DFT results

At the r²SCAN level, Fe3V2CrO8 (R-3m) shows a largest local magnetic moment (spin contribution) of 3.740 μB. According to vdW-DF2, KCuMoN2 (P-4m2) (uniaxially strained by -1% along [100]) has a cell volume per atom of 17.7 Å³/atom. According to revPBE, GeSiCSn (Pmm2) has a density of electronic states g(E) within roughly 0.2 eV on either side of the Fermi level of 0.275 states/eV per atom and an average vF of 8.458 10⁵ m/s. At the GGA-PBEsol level, Ag3In4Sb (Pm) shows a cell volume per atom of 22.4 Å³/atom. At the GGA-PBEsol level, wurtzite CdO (P6_3mc) shows a stiffness matrix element C44 of 17.85 GPa, a Poisson's ratio from the Hill-averaged bulk and shear moduli of 0.425, a longitudinal wave velocity of the polycrystalline aggregate of 4.361 km s⁻¹, a transverse wave speed cT in a polycrystalline solid of 1.575 km s⁻¹ and a θD^el of 210.0 K. As measured, CdO (cubic, Fm-3m) has a Debye temperature of 415 K. At the GGA-PBEsol level, Mn2PtNi5 (Cmmm) (uniaxially strained by +2% along [100]) shows a density of electronic states g(E) within roughly 0.2 eV on either side of the Fermi level of 1.067 states/eV per atom, a spin polarisation in the vicinity of the Fermi level of 10.49 %, a largest local magnetic moment (spin contribution) of 3.180 μB, a strain energy Es of 2.445 meV/atom and a uniaxial tensile stress (negative in compression) of 3.545 GPa. According to CHGNet 0.3.0 (machine-learned potential), ordered Ge0.375Si0.625 (Amm2) (+4.5% (001) biaxial strain) has a cell volume per atom of 22.1 Å³/atom. According to PBE0@PBE, Cs2TeI6 (Fm-3m) ([111] axis strained by +2%, remaining dimensions unchanged) has a calculated band gap Eg of 2.48 eV. Experiment gives unstrained Cs2TeI6 (Fm-3m) an optical gap of 1.59 eV (approximate, UV-visible diffuse reflectance).